Simulation summary

A neutral vacancy on the cobalt sublattice (V_Co) (site 1 of 4) in Co8 Nb1 Ta1 W2 in P3m1, trigonal (36-atom cell, from the pure elements) was studied in r²SCAN (remark: doubtful: the cells may be in different spin or electronic states, so their differences needn't come from the stated change), where its E_form equals -1.51 eV. Within HSE, a neutral vacancy on the oxygen sublattice (V_O) (next to 1 Al and 1 Zr) in Al2 O9 Sr3 Zr1 in P-3m1, trigonal (45-atom cell, from the pure elements) (remark: doubtful: it includes the strain energy of another functional's geometry) is found to have an E_form of -1.55 eV. A neutral Na vacancy in NaC2O2 in P21/c (40-atom cell, from the pure elements) was studied in r²SCAN, where its E_form equals 3.88 eV. Within GGA-PBEsol, a neutral Te vacancy (site 3 of 3) in Sn4SeTe3 in P2/c (32-atom cell, from the pure elements) (remark: doubtful) is found to have an E_form of 1.80 eV. Within HSE, a neutral platinum antisite on the palladium site (Pt_Pd) (6-fold site) in Pd8 Pt1 Sr3 in C2/m, monoclinic (36-atom cell, from the pure elements) (remark: doubtful: it includes the strain energy of another functional's geometry) is found to have an E_form of 0.07 eV. A neutral H interstitial in KMgH9C2O10 in P-1 (46-atom cell, from the pure elements) was studied in SevenNet-l3i5 (machine-learned potential), where its E_form equals 2.60 eV. A neutral vacancy on the gallium sublattice (V_Ga) (site 1 of 3) in Al3 Ga3 In1 Sb7 in Imm2, orthorhombic (28-atom cell, from the pure elements) was studied in HSE (remark: doubtful: it includes the strain energy of another functional's geometry), where its E_form equals 3.08 eV. Within r2SCAN+SOC, a neutral Ba vacancy (18-fold site) in Ba3Ag8Ga3 in P-1 (28-atom cell, from the pure elements) (remark: doubtful: it includes the strain energy of another functional's geometry) is found to have an E_form of 2.11 eV. A neutral P vacancy (next to 2 Ga and 2 In) in In3GaP4 in I212121 (32-atom cell, from the pure elements) was studied in PET-OMat-S (machine-learned potential), where its E_form equals 2.21 eV. Within r²SCAN, a neutral vacancy on the sulfur sublattice (V_S) (site 6 of 6) in Cd4 S6 Se1 Zn3 in R3m, rhombohedral (42-atom cell, from the pure elements) is found to have an E_form of 2.90 eV. Within DFT-LDA, a neutral native silicon interstitial (Si_i) in Si11 Sn1 in P31m, trigonal (36-atom cell, Sn-rich) (remark: doubtful: it includes the strain energy of another functional's geometry) is found to have an E_form of 2.52 eV. A neutral tungsten antisite on the tantalum site (W_Ta) in Ta3 W1 in R-3m, rhombohedral (32-atom cell, W-rich) was studied in r²SCAN, where its E_form equals -0.23 eV. Within GGA-PBEsol, a neutral O vacancy (next to 1 Sn and 3 Zn) in CdZn3Sn2O8 in R-3m (28-atom cell, from the pure elements) is found to have an E_form of 2.70 eV. Neutral carbon in an interstitial position (C_i) in Pt3 Se4 in R-3m, rhombohedral (28-atom cell, Se-rich) was studied in HSE (remark: doubtful: it includes the strain energy of another functional's geometry), where its E_form equals 4.39 eV. Within MACE-MPA-0 (machine-learned potential), a neutral vacancy on the germanium sublattice (V_Ge) (site 1 of 2) in Ge2 O8 Ta1 Y1 in I-4m2, tetragonal (36-atom cell, from the pure elements) (remark: doubtful) is found to have an E_form of 9.80 eV. A neutral Cu vacancy (next to 8 Al and 2 Ir) in RuIrCu2Al8 in P422 (48-atom cell, from the pure elements) was studied in DFT-LDA (remark: doubtful: it includes the strain energy of another functional's geometry), where its E_form equals 1.23 eV. A neutral native calcium interstitial (Ca_i) in Ag16 Ca6 N1 in Im-3m, cubic (46-atom cell, from the pure elements) was studied in SevenNet-l3i5 (machine-learned potential), where its E_form equals 1.86 eV. Within PET-OMat-S (machine-learned potential), a neutral Si vacancy (next to 2 Ge and 2 Si) in GeSi3 in Pmm2 (32-atom cell, Ge-rich) is found to have an E_form of 3.05 eV. A neutral vacancy on the germanium sublattice (V_Ge) (next to 3 Si and 1 Sn) in Ge3 Si2 Sn1 in P2_1, monoclinic (24-atom cell, from the pure elements) was studied in r²SCAN, where its E_form equals 2.22 eV. A neutral vacancy on the platinum sublattice (V_Pt) (site 2 of 4) in In1 Pt9 Zn2 in P4/mmm, tetragonal (24-atom cell, from the pure elements) was studied in HSE (remark: doubtful: it includes the strain energy of another functional's geometry), where its E_form equals 1.51 eV. Within r²SCAN, a neutral vacancy on the hafnium sublattice (V_Hf) (site 1 of 3) in C7 Hf6 Nb1 in R-3m, rhombohedral (42-atom cell, from the pure elements) is found to have an E_form of 8.36 eV. Within GGA-PBEsol, a neutral vacancy on the gallium sublattice (V_Ga) (site 2 of 3) in Ga4 La2 Pt1 Zn3 in P-4m2, tetragonal (40-atom cell, from the pure elements) is found to have an E_form of 1.66 eV. Within SevenNet-0 (machine-learned potential), a neutral vacancy on the silicon sublattice (V_Si) (site 1 of 2) in In2 O5 Si1 in P-1, triclinic (32-atom cell, from the pure elements) is found to have an E_form of 14.51 eV. A neutral vacancy on the tellurium sublattice (V_Te) in Au1 Cu2 Ga1 Te4 in I-42m, tetragonal (32-atom cell, from the pure elements) was studied in HSE (remark: doubtful: it includes the strain energy of another functional's geometry), where its E_form equals 1.06 eV.